Simulation summary

Within r²SCAN+D3(BJ), neutral S on the Se site (SSe) in trigonal ordered W$_{0.5}$Mo$_{0.5}$S$_{1.5}$Se$_{0.5}$ (P3m1, no. 156) (24-atom cell, μ$_{i}$ = μ$_{i}$(pure element)) is found to have a defect formation enthalpy ΔH$_{f}$ of -0.53 eV.
Within PET-OMAD-S (machine-learned potential), neutral Te on the Se site (TeSe) (next to 3 Mo) in trigonal TiMoSe$_{2}$Te$_{2}$ (P3m1, no. 156) (24-atom cell, μ$_{i}$ = μ$_{i}$(pure element)) (remark: doubtful: it includes the strain energy of another functional's geometry) is found to have a defect formation enthalpy ΔH$_{f}$ of 0.44 eV.
Within DFT (PBEsol), a (0001)-oriented hexagonal VGe$_{2}$ surface (P6$_{2}$22, no. 180) (film thickness 10.9 Å) is found to have a surface energy per unit area of 1.77 J/m2.
rhombohedral MoSeTe (R3m, no. 160) was studied in SevenNet-0+D3(BJ) (machine-learned potential), where its frequency of the lowest Γ-point optical mode (negative values denote imaginary frequencies) equals 95.64 cm^-1.